| Formula | Symmetry | Theory | Result |
|---|---|---|---|
| C4H8Li2O8 | #2 | r²SCAN+rVV10 | mean phonon frequency (Li) 418 cm-1; mean phonon frequency (H) 1708 cm-1; mean phonon frequency (C) 944 cm-1; mean phonon frequency (O) 477 cm-1 |
| L21 Co2NbGa | - | r2SCAN | mean phonon frequency (Co) 196 cm-1; mean phonon frequency (Nb) 198 cm-1; mean phonon frequency (Ga) 184 cm-1 |
| angelellite (Fe4O3(AsO4)2) | - | r²SCAN+U | mean phonon frequency (Fe) 244 cm-1; mean phonon frequency (As) 329 cm-1; mean phonon frequency (O) 461 cm-1 |
| Ni2GeSi | #26 | r2SCAN | mean phonon frequency (Ni) 201 cm-1; mean phonon frequency (Ge) 191 cm-1; mean phonon frequency (Si) 289 cm-1 |
| PtSnSe | #198 | r2SCAN | mean phonon frequency (Pt) 126 cm-1; mean phonon frequency (Sn) 148 cm-1; mean phonon frequency (Se) 172 cm-1 |
| NASICON-type Ti2(PO4)3 | - | r2SCAN | mean phonon frequency 473 cm-1; Debye temperature of the mean phonon frequency 908 K; widest phonon gap 369 cm-1; zero point energy 88.0 meV/atom; isochoric specific heat at 298 K 0.743 J/(g K) |
| CoCrSbO6 | #102 | r²SCAN+U | mean phonon frequency (Co) 327 cm-1; mean phonon frequency (Cr) 335 cm-1; mean phonon frequency (Sb) 231 cm-1; mean phonon frequency (O) 493 cm-1 |
| SrGe2P2 | #105 | r2SCAN | mean phonon frequency (Sr) 86 cm-1; mean phonon frequency (Ge) 190 cm-1; mean phonon frequency (P) 251 cm-1 |